Computed values

## Al-site Si at the [001] symmetric tilt Σ5 (310) boundary in the L1₂ intermetallic Al3Sc, one Al atom replaced by solute per 1.06 nm² of GB, 0.4 Å from the boundary plane
r²SCAN results
remark: not checked against measurements
ΔE_seg from a substitutional site in bulk Al3Sc (negative = attractive): -0.35 eV

## amorphous Al2O3 with 7.2 OH/nm², reaction MoCl5 → MoCl4* + Cl* at a full inhibitor layer of phenol (bound by phenol + OH* → C6H5O* + H2O; 3.6 per nm²), less one molecule per cell,, at a gas pressure of 10 Pa, in a 1.11 nm² simulation cell
transition-state theory on HSE06-D3(BJ)//r2SCAN+rVV10 results
remark: not checked against measurements; from a constrained structure, not a true saddle; one patch of a glass that a learned potential made; the slab has a lower form; with estimated vibrations
log10(k/s⁻¹) from the adsorbed state at 400 °C: 0.0

## 2×1 reconstruction of Si(100) saturated with one H per dimer atom, compared against amorphous SiO2 carrying 4.1 OH per nm², initial uptake of MoO2Br2 with no inhibitor, at 10 Pa precursor
transition-state theory on r2SCAN+rVV10 (no better than guessing on published processes) results
remark: this method missed its lab check on sticking probabilities; first steps on ideal surfaces, not a film's selectivity; one patch of a glass that a learned potential made; the limits are for a further step that takes 1 s or no time; the slab has a lower form; this approach missed its lab check on selectivity
lower limit on log10 of the uptake rate on H-terminated Si normalized to that on SiO2 at 250 °C: -7.8
lower limit on log10 of the uptake rate on H-terminated Si normalized to that on SiO2 at 400 °C: -6.1
lower limit on log10 of the uptake rate on H-terminated Si normalized to that on SiO2 at 550 °C: -6.5
high end of the range of log10(rate of uptake on Si with H termination / rate on SiO2) at 250 °C: -3.9
high end of the range of log10(rate of uptake on Si with H termination / rate on SiO2) at 400 °C: -2.9
high end of the range of log10(rate of uptake on Si with H termination / rate on SiO2) at 550 °C: -2.3

## hexagonal Ru2B3 (space group P6_3/mmc, #194)
RPBE results
remark: not checked against measurements
electron-phonon coupling parameter: 0.127
electron–phonon transport coupling parameter λtr for current along a: 0.120
λtr,c: 0.167
logarithmic average phonon frequency ω_log: 34.8 meV

## TaF5 adsorbed on hydroxylated anatase TiO2(001), with 4.7 terminal OH per nm², coverage 0.78 per nm², intact
r2SCAN+rVV10 results
remark: not checked against measurements; partly dissociated, with a bond stretched by over 18%; the real surface's reconstruction is left out; counts from the monomer, though the vapour can be largely dimers; a bond of the surface opens
adsorption energy, defined as E(adsorbate/surface) − E(surface) − E(free adsorbate): -2.30 eV

## bare Ge(100), with buckled dimers (p(2×2)), Si atom (in C3H9Si; bonded to 3 C, and to Ge of the surface) of the adsorbed product of the step SiMe3(NMe2) → SiMe3* + NMe2*, coverage 0.78 per nm²
r2SCAN on r2SCAN+rVV10 geometries results
remark: the product may have lower forms
ground-state partial charge on Si from Bader analysis: 2.34 e
Bader charge of Si with the core hole (hole charge included): 1.25 e
ΔN_Bader of the adsorbate (core-hole state minus ground state, overestimates charge transfer): 0.76

## F-for-O substitution in amorphous In-Ga oxide with 1 In to every 5 Ga, O site, d(Ga–O) = 1.80, 1.85, 1.95 Å in the defect-free cell
HSE06 results
remark: a learned potential made the glass; not checked against measurements; one site in one model
energy change on filling the oxygen vacancy from ½F2 (charge 0 before and +1 after, Fermi level at the conduction band edge, negative if favourable): -3.61 eV
energy change on filling the oxygen vacancy from ½F2 (charge +2 before and +1 after, Fermi level at the conduction band edge, negative if favourable): -5.55 eV

## AsH3 adsorbed on the bare (111) facet of Rh, not dissociated, surface concentration 1.01E14 cm-2
r2SCAN+rVV10 results
remark: at best metastable, as a reacted form is lower in r2SCAN+rVV10
surface deformation energy: 0.06 eV
adsorbate distortion energy: 0.08 eV
interaction energy of the deformed adsorbate and surface: -1.64 eV
nonlocal correlation contribution to the adsorption energy (dispersion): -0.27 eV
zero-point energy change upon adsorption (ΔZPE): 0.07 eV
maximum harmonic frequency of the adsorbate: 2212 cm^-1